formula & symmetry & case & functional & remark & result \\
\hline
one tin atom on an unsupported 1H-WSe$_{2}$ monolayer with two neighbouring selenium vacancies on the upper side & - & - & HSE06+rVV10 on r2SCAN+rVV10 geometries & the same calculation in r2SCAN+rVV10 missed its lab check & binding energy at the most stable site, relative to the free atom (positive = bound) 3.59 eV; transition-state energy relative to the isolated atom, for passage through the sheet 1.75 eV; energy relative to an adatom on the pristine sheet at its deepest site -2.60 eV; ΔE$_{TS}$ for passing through the sheet (ref. adatom on pristine sheet) 2.73 eV \\
one Fe atom on unsupported monolayer h-BN with a di-vacancy defect & - & - & HSE06+rVV10 on r2SCAN+rVV10 geometries & the same calculation in r2SCAN+rVV10 missed its lab check & binding energy at the most stable site, relative to the free atom (positive = bound) 7.32 eV; transition-state energy relative to the isolated atom, for passage through the sheet -7.18 eV; energy relative to an adatom on the pristine sheet at its deepest site -7.33 eV; ΔE$_{TS}$ for passing through the sheet (ref. adatom on pristine sheet) -7.18 eV \\
single iridium adatom on suspended monolayer InSe without defects & - & - & r2SCAN+rVV10 & this method missed its lab check & binding energy at the most stable site, relative to the free atom (positive = bound) 5.65 eV; transition-state energy relative to the isolated atom, for passage through the sheet -3.49 eV; formation energy at the most stable site, referenced to bulk Ir 1.93 eV; formation energy of the pass-through transition state, referenced to bulk Ir 4.09 eV \\
individual Cs atom on free-standing graphene with a pore-6 defect (six atoms of one ring removed) and 6 O substitutionals on the rim sites & - & - & rev-vdW-DF2 on r2SCAN+rVV10 geometries & the same calculation in r2SCAN+rVV10 missed its lab check & binding energy at the most stable site, relative to the free atom (positive = bound) 2.13 eV; transition-state energy relative to the isolated atom, for passage through the sheet -1.78 eV; energy relative to an adatom on the pristine sheet at its deepest site -0.60 eV; ΔE$_{TS}$ for passing through the sheet (ref. adatom on pristine sheet) -0.25 eV \\
Mn adatom on a free-standing 1T-SnS$_{2}$ monolayer with a nearest-neighbour S divacancy across the layer, one vacancy in the top and one in the bottom face & - & - & HSE06+rVV10 on r2SCAN+rVV10 geometries & the same calculation in r2SCAN+rVV10 missed its lab check; a lower state that displaces an atom of the sheet isn't counted & binding energy at the most stable site, relative to the free atom (positive = bound) 3.45 eV; energy relative to an adatom on the pristine sheet at its deepest site -0.62 eV \\
one chromium atom on an unsupported, defect-free monolayer of 1T-TiS$_{2}$ & - & - & rev-vdW-DF2 on r2SCAN+rVV10 geometries & the same calculation in r2SCAN+rVV10 missed its lab check & binding energy at the most stable site, relative to the free atom (positive = bound) 3.47 eV; transition-state energy relative to the isolated atom, for passage through the sheet -1.65 eV \\
isolated Mo atom on defective free-standing ML 1T-SnS$_{2}$ (one V_S, upper S sublayer) & - & - & rev-vdW-DF2 on r2SCAN+rVV10 geometries & the same calculation in r2SCAN+rVV10 missed its lab check; may not be converged & binding energy at the most stable site, relative to the free atom (positive = bound) 6.96 eV; energy relative to an adatom on the pristine sheet at its deepest site -2.22 eV \\
W adatom on a free-standing 1H-MoSe$_{2}$ monolayer containing a single top-layer Se vacancy & - & - & HSE06+rVV10 on r2SCAN+rVV10 geometries & the same calculation in r2SCAN+rVV10 missed its lab check; a lower state that displaces an atom of the sheet isn't counted & binding energy at the most stable site, relative to the free atom (positive = bound) 5.38 eV; energy relative to an adatom on the pristine sheet at its deepest site -3.81 eV \\
individual Ni atom on a free-standing 1H-MoTe$_{2}$ membrane with a single-atom Mo vacancy & - & - & r2SCAN+rVV10 & this method missed its lab check & binding energy at the most stable site, relative to the free atom (positive = bound) 6.47 eV; transition-state energy relative to the isolated atom, for passage through the sheet -6.25 eV; formation energy at the most stable site, referenced to bulk Ni -1.62 eV; formation energy of the pass-through transition state, referenced to bulk Ni -1.41 eV \\
Cu & Fm$\bar{3}$m, no. 225 & interstitial boron atom paired with a substitutional sulfur atom on the copper site, separated by 4.05 Å, 1 host atom adjacent to both, 6 Cu around B, 108-site supercell & RPBE on rescaled r2SCAN geometries & not checked against measurements; the lone B has another site of nearly the same energy & pair binding energy (positive when binding is favorable) 0.028 eV \\
one Ir atom on suspended graphene with a C mono-vacancy under 2% tensile biaxial strain & - & - & rev-vdW-DF2 on r2SCAN+rVV10 geometries & the same calculation in r2SCAN+rVV10 missed its lab check & binding energy at the most stable site, relative to the free atom (positive = bound) 10.05 eV; energy relative to an adatom on the pristine sheet at its deepest site -8.40 eV \\
Co on free-standing pristine 1L h-BN under +2% biaxial strain (tensile) & - & - & RPBE on r2SCAN+rVV10 geometries & the same calculation in r2SCAN+rVV10 missed its lab check & binding energy at the most stable site, relative to the free atom (positive = bound) 0.08 eV; transition-state energy relative to the isolated atom, for passage through the sheet 4.74 eV \\
one copper atom on an unsupported, defect-free monolayer of 1T-ZrS$_{2}$ & - & - & HSE06+rVV10 on r2SCAN+rVV10 geometries & the same calculation in r2SCAN+rVV10 missed its lab check & binding energy at the most stable site, relative to the free atom (positive = bound) 2.70 eV \\
Al$_{2}$Cu & I4/mcm, no. 140 & substitutional-interstitial Ti-O pair (Ti on the Al site), θ phase structure, 96-site supercell, 2.05 Å apart, sharing no host neighbours, O beside 3 Al & r²SCAN & not checked against measurements; the interaction reaches far, so further shells and periodic images may matter; may not be converged with the k-mesh & pair binding energy (positive when binding is favorable) -0.043 eV \\
one Au atom on free-standing monolayer 1H-WS2 with one S vacancy in the upper face & - & - & r2SCAN+rVV10 & this method missed its lab check & binding energy at the most stable site, relative to the free atom (positive = bound) 2.97 eV; transition-state energy relative to the isolated atom, for passage through the sheet 3.67 eV; formation energy at the most stable site, referenced to bulk Au 0.84 eV; formation energy of the pass-through transition state, referenced to bulk Au 7.49 eV; energy relative to an adatom on the pristine sheet at its deepest site -2.01 eV; ΔE$_{TS}$ for passing through the sheet (ref. adatom on pristine sheet) 4.64 eV \\
single O atom on a freestanding h-BN monolayer with one N vacancy & - & the relaxed defect's two sides differ, and one is called the upper & r2SCAN+rVV10 & barely checked against measurements & binding energy at the most stable site (relative to the free atom, positive if bound) 9.36 eV; energy relative to ½ O2 (at its deepest site) -6.56 eV; energy relative to an adatom on the pristine sheet (at its deepest site) -7.82 eV \\
one molybdenum atom on an unsupported, defect-free monolayer of 1T-HfSe$_{2}$ & - & - & r2SCAN+rVV10 & this method missed its lab check; may not be converged & binding energy at the most stable site, relative to the free atom (positive = bound) 2.73 eV; transition-state energy relative to the isolated atom, for passage through the sheet -0.69 eV; formation energy at the most stable site, referenced to bulk Mo 3.26 eV; formation energy of the pass-through transition state, referenced to bulk Mo 5.30 eV \\
one Pt atom on free-standing monolayer h-BN with a six-atom hole (one ring) & - & - & HSE06+rVV10 on r2SCAN+rVV10 geometries & the same calculation in r2SCAN+rVV10 missed its lab check & binding energy at the most stable site, relative to the free atom (positive = bound) 6.95 eV; energy relative to an adatom on the pristine sheet at its deepest site -5.40 eV \\
one Li atom on free-standing single-layer h-BN from which one hexagonal ring of six atoms is removed & - & - & rev-vdW-DF2 on r2SCAN+rVV10 geometries & the same calculation in r2SCAN+rVV10 missed its lab check & binding energy at the most stable site, relative to the free atom (positive = bound) 3.50 eV; energy relative to an adatom on the pristine sheet at its deepest site -3.32 eV \\
Ir & Fm$\bar{3}$m, no. 225 & defect pair of aluminum and off-center oxygen, each replacing one iridium atom,, separated by 4.85 Å, their lattice sites by 4.72 Å, no host atom adjacent to both, 3 Ir around O, 108-site supercell & PBEsol on rescaled r2SCAN geometries & the same calculation in r2SCAN missed its lab check on indium's pairs in Cu and Ag; may include binding to the vacancy beside O & pair binding energy (positive when binding is favorable) -0.025 eV \\
Y/1H-TaS$_{2}$ free-standing monolayer with one S2 double vacancy, both S atoms of a column removed (one Y atom) & - & - & r2SCAN+rVV10 on rev-vdW-DF2 geometries & this method missed its lab check; noisy, as this method makes the sheet falsely magnetic; a lower state that displaces an atom of the sheet isn't counted & binding energy at the most stable site, relative to the free atom (positive = bound) 6.55 eV; energy relative to an adatom on the pristine sheet at its deepest site -0.03 eV \\
isolated Li atom on defective free-standing ML 1T-ZrS$_{2}$ (one V_S, upper S sublayer) & - & - & rev-vdW-DF2 on r2SCAN+rVV10 geometries & the same calculation in r2SCAN+rVV10 missed its lab check & binding energy at the most stable site, relative to the free atom (positive = bound) 2.95 eV; transition-state energy relative to the isolated atom, for passage through the sheet -0.93 eV; energy relative to an adatom on the pristine sheet at its deepest site 0.08 eV; ΔE$_{TS}$ for passing through the sheet (ref. adatom on pristine sheet) 2.10 eV \\
single vanadium adatom on suspended monolayer GaS without defects & - & - & rev-vdW-DF2 on r2SCAN+rVV10 geometries & the same calculation in r2SCAN+rVV10 missed its lab check & binding energy at the most stable site, relative to the free atom (positive = bound) 2.49 eV; transition-state energy relative to the isolated atom, for passage through the sheet -1.10 eV \\
one Ga atom on free-standing monolayer 1H-MoS2 with a 21.8° tilt boundary of pentagons and heptagons, with S-S bonds & - & - & RPBE on r2SCAN+rVV10 geometries & the same calculation in r2SCAN+rVV10 missed its lab check & binding energy at the most stable site, relative to the free atom (positive = bound) 1.84 eV; transition-state energy relative to the isolated atom, for passage through the sheet -0.36 eV; energy relative to an adatom on the pristine sheet at its deepest site -1.08 eV; ΔE$_{TS}$ for passing through the sheet (ref. adatom on pristine sheet) 0.39 eV \\